layered hexagonal AlN | GGA-PBEsol | lattice parameter a: 3.302 Å | c-axis length: 4.140 Å | density ρ: 3.483 g/cm³ | average nearest-neighbour interatomic distance: 1.906 Å | min. internuclear distance: 1.906 Å; vs measured: AlN (P63mc): density = 3.23 g/cm³ (298 K)